Calculated properties

amorphous Ga-Zn-O with Ga:Zn = 5:1, H atom (neighbours Ga at 1.60 Å (which has 4 O), Zn at 2.05 Å (5 O); nearest O at 2.47 and 2.59 Å) at interstitial H (charge -1; as H on metal; nearest metals Ga at 1.6 Å, Zn at 2.0 Å, Ga at 3.1 Å, Zn at 3.1 Å and Zn at 3.2 Å) by LAK on r²SCAN geometries (remark: such values missed their lab check, which had only other elements; a learned potential made the glass; usually not the lowest form at this charge; includes a lasting rearrangement of the glass) => ²H quadrupole coupling constant C_Q 0.074 MHz, quadrupolar asymmetry parameter η_Q 0.13
a-In–Ga–Zn–O with cation ratio In:Ga:Zn = 3:1:2, H atom (of a hydroxyl; nearest O at 0.976 and 1.97 Å; its O has Zn at 2.08 Å (which has 5 O), In at 2.16 Å (6 O)) at interstitial H (charge +1; as a hydroxyl; nearest metals In at 2.4 Å, In at 2.4 Å, Ga at 2.4 Å, Zn at 2.6 Å and Zn at 3.2 Å) by DFT (r2SCAN) (remark: such values missed their lab check, which had only other elements; a learned potential made the glass) => ²H quadrupole coupling constant C_Q 0.257 MHz, quadrupolar asymmetry parameter η_Q 0.07
a-In–Ga–Zn–O with cation ratio In:Ga:Zn = 1:2:1, H atom (of a hydroxyl; nearest O at 0.972 and 2.21 Å; its O has In at 2.15 Å (which has 6 O), In at 2.36 Å (6 O), In at 2.47 Å (6 O)) at interstitial H (charge -1; as a hydroxyl; nearest metals In at 2.7 Å, In at 2.9 Å, Ga at 3.1 Å, Ga at 3.2 Å and In at 3.2 Å) by HSE06 on r²SCAN geometries (remark: such values missed their lab check, which had only other elements; a learned potential made the glass; metals trap two of the electrons, and in HSE06 such forms are almost never as stable as charge +1; includes a lasting rearrangement of the glass) => ²H quadrupole coupling constant C_Q 0.280 MHz, quadrupolar asymmetry parameter η_Q 0.00
a-In–Ga–Zn–O with cation ratio In:Ga:Zn = 1:3:6, H atom (neighbours In at 1.82 Å (which has 5 O), Zn at 1.90 Å (4 O); nearest O at 2.47 and 2.59 Å) at interstitial H (charge -1; as H on metal; nearest metals In at 1.8 Å, Zn at 1.9 Å, Zn at 2.5 Å, Zn at 3.0 Å and Zn at 3.0 Å) by HSE06 on r²SCAN geometries (remark: such values missed their lab check, which had only other elements; a learned potential made the glass; usually not the lowest form at this charge) => ²H quadrupole coupling constant C_Q 0.053 MHz, quadrupolar asymmetry parameter η_Q 0.14
amorphous In-Zn-O with In:Zn = 1:3, H atom (neighbours Zn at 1.70 Å (which has 3 O), Zn at 1.79 Å (4 O); nearest O at 2.50 and 2.61 Å) at an O vacancy with one H 2.4 Å away (charge -1; as H on metal; the missing O was bonded to 1 In and 3 Zn; the metals nearest to the vacant site are In at 1.7 Å, Zn at 1.8 Å, Zn at 2.0 Å, Zn at 2.3 Å and In at 3.3 Å) by DFT (r2SCAN) (remark: such values missed their lab check, which had only other elements; a learned potential made the glass; it may ionize in a larger cell; metals trap two of the electrons, and in HSE06 such forms are almost never as stable as charge +1; the sign means little, as η is near 1) => ²H quadrupole coupling constant C_Q -0.031 MHz, quadrupolar asymmetry parameter η_Q 0.94
amorphous In-Ga oxide (In:Ga = 1:2), H atom (of a hydroxyl; nearest O at 0.973 and 2.23 Å; its O has Ga at 1.86 Å (which has 5 O), In at 2.28 Å (5 O)) at interstitial H (charge +1; as a hydroxyl; nearest metals Ga at 2.5 Å, In at 2.9 Å, In at 2.9 Å, Ga at 3.0 Å and Ga at 3.2 Å) by LAK on r²SCAN geometries (remark: such values missed their lab check, which had only other elements; a learned potential made the glass; the structure isn't a minimum in HSE06) => ²H quadrupole coupling constant C_Q 0.272 MHz, quadrupolar asymmetry parameter η_Q 0.06
a-In–Ga–Zn–O with cation ratio In:Ga:Zn = 3:1:1, H atom (of a hydroxyl; nearest O at 0.979 and 1.78 Å; its O has In at 2.17 Å (which has 6 O), In at 2.18 Å (6 O)) at interstitial H (charge -1; as a hydroxyl; nearest metals Ga at 2.6 Å, Ga at 2.7 Å, In at 2.7 Å, In at 2.8 Å and In at 3.2 Å) by DFT (r2SCAN) (remark: such values missed their lab check, which had only other elements; a learned potential made the glass; metals trap two of the electrons, and in HSE06 such forms are almost never as stable as charge +1) => ²H quadrupole coupling constant C_Q 0.246 MHz, quadrupolar asymmetry parameter η_Q 0.04
amorphous In-Ga oxide (In:Ga = 2:1), H atom (neighbours Ga at 1.56 Å (which has 3 O), In at 2.22 Å (4 O); nearest O at 2.43 and 2.44 Å) at an O vacancy with one H 2.8 Å away (charge -1; as H on metal; the missing O was bonded to 2 In and 2 Ga; the metals nearest to the vacant site are In at 1.8 Å, Ga at 1.9 Å, In at 2.2 Å, Ga at 2.5 Å and Ga at 3.6 Å) by LAK on r²SCAN geometries (remark: such values missed their lab check, which had only other elements; a learned potential made the glass; metals trap two of the electrons, and in HSE06 such forms are almost never as stable as charge +1; includes a lasting rearrangement of the glass) => ²H quadrupole coupling constant C_Q 0.089 MHz, quadrupolar asymmetry parameter η_Q 0.12
amorphous In-Ga-O with In:Ga = 1:1, H atom (neighbours Ga at 1.64 Å (which has 4 O), In at 2.09 Å (5 O); nearest O at 2.48 and 2.54 Å) at an O vacancy with one H 3.3 Å away (charge -1; as H on metal; the missing O was bonded to 1 In and 2 Ga; the metals nearest to the vacant site are In at 1.5 Å, Ga at 1.7 Å, Ga at 2.7 Å, Ga at 3.5 Å and In at 3.7 Å) by LAK on r²SCAN geometries (remark: such values missed their lab check, which had only other elements; a learned potential made the glass; metals trap two of the electrons, and in HSE06 such forms are almost never as stable as charge +1) => ²H quadrupole coupling constant C_Q 0.071 MHz, quadrupolar asymmetry parameter η_Q 0.17
amorphous In-Zn-O with In:Zn = 2:1, H atom (neighbours In at 1.87 Å (which has 5 O), In at 1.99 Å (5 O); nearest O at 2.45 and 2.68 Å) at an O vacancy holding two H (charge 0; as two H on metals; the missing O was bonded to 4 In; nearest metals In at 1.9 Å, In at 2.1 Å, In at 2.4 Å, In at 2.6 Å and In at 3.4 Å) by HSE06 on r²SCAN geometries (remark: such values missed their lab check, which had only other elements; a learned potential made the glass) => ²H quadrupole coupling constant C_Q 0.059 MHz, quadrupolar asymmetry parameter η_Q 0.15
amorphous Ga-Zn-O with Ga:Zn = 1:2, H atom (neighbours Ga at 1.62 Å (which has 3 O), Zn at 1.84 Å (3 O); nearest O at 2.77 and 2.85 Å) at an O vacancy holding one H (charge +1; as H on metal; the missing O was bonded to 1 Ga and 3 Zn; nearest metals Ga at 1.8 Å, Zn at 2.3 Å, Zn at 2.4 Å, Zn at 2.5 Å and Zn at 3.6 Å) by HSE06 on r²SCAN geometries (remark: such values missed their lab check, which had only other elements; a learned potential made the glass) => ²H quadrupole coupling constant C_Q 0.092 MHz, quadrupolar asymmetry parameter η_Q 0.03
a-In–Ga–Zn–O with cation ratio In:Ga:Zn = 2:3:1, H atom (neighbours In at 1.78 Å (which has 4 O), Ga at 1.94 Å (4 O); nearest O at 2.36 and 2.42 Å) at an O vacancy with one H 2.6 Å away (charge -1; as H on metal; the missing O was bonded to 3 In; the metals nearest to the vacant site are In at 1.5 Å, In at 2.0 Å, In at 2.3 Å, Ga at 3.1 Å and Zn at 3.2 Å) by DFT (r2SCAN) (remark: such values missed their lab check, which had only other elements; a learned potential made the glass; metals trap two of the electrons, and in HSE06 such forms are almost never as stable as charge +1) => ²H quadrupole coupling constant C_Q 0.047 MHz, quadrupolar asymmetry parameter η_Q 0.59